Calculated properties

DFT-LDA gives monoclinic PdNi3Sn4 in Pm, #6 ((100) biaxial strain, ε = +2%) an average volume per atom of 17 Å3/atom.